## TaWN$_2$ in No. 187, (11$\bar{2}$0)-oriented surface, film 4.3 angstroms in thickness
r2SCAN results
surface energy: 2.7 J/m2

## InAl$_2$P$_3$ in No. 156, Zn-on-Al substitution (site 1 of 2), 1 out of 8
r2SCAN results
computed widest gap in the density of states around E$_F$: 1.645 eV
computed E$_{gap}$ (HOMO-LUMO): 0.000 eV

## MgZn3O4 in Cm, (010) surface, 4.9 Å film
r2SCAN results
CBM depth below vacuum: 3.6 eV

## tetragonal ZrO$_2$, (100)-oriented surface, film 9.0 angstroms in thickness
BLYP results
remark: doubtful: it includes the strain energy of another functional's geometry
surface energy: 1.2 J/m2
expt.: ZrO2 (tetragonal, P42/nmc): mean surface energy 0.9 J/m² (nanostructure, surface enthalpy, nanocrystalline samples, area from XRD crystallite size, oxide melt solution calorimetry)

## InGa3Al2P6 in Pmm2, Pb substituting for Al, 1 in 4
MACE-MPA-0 (machine-learned potential) results
substitution energy: 2.3 eV

## tetragonal ZrAl$_3$, (100)-oriented surface, film 4.0 angstroms in thickness
PBEsol results
average nearest-neighbor distance: 2.723 Å
film thickness measured between the outermost atomic centers: 2.954 Å
shortest interatomic contact: 2.600 Å

## MnP-type PdGe in Pnma, (010) surface, 5.3 Å film
PBE results
density of states N(E) averaged over approximately E$_F$ ± 0.4 eV: 0.433 states/eV per atom

## YScN$_2$ in No. 123
WC results
computed energy band gap: 0.0 eV

## Co$_2$NiCu in No. 25, Pt-on-Cu substitution, 25% Pt doping
r2SCAN results
density of states N(E) averaged over approximately E$_F$ ± 0.4 eV: 0.877 states/eV per atom
spin polarization P close to the Fermi level: -68.59 %
total spin magnetic moment of the cell: 17.63 μ_B
maximum local spin moment: 1.948 μ_B

## PtAl$_2$ in No. 140, (100)-oriented surface, film 9.1 angstroms in thickness
PBE results
computed energy band gap: 0.0 eV
expt.: bulk PtAl2 (Fm-3m): band gap 0 eV (a metal, no gap)

## Ga4NPAs2 in I-4, O substituting for N, 1 in 4
PBEsol results
substitution energy: -1.4 eV

## CrNbC$_2$ in No. 166, neutral C vacancy defect, supercell size: 28 atoms, reference: pure elements
PBEsol results
remark: doubtful: it includes the strain energy of another functional's geometry
defect formation enthalpy ΔH$_f$: -0.4 eV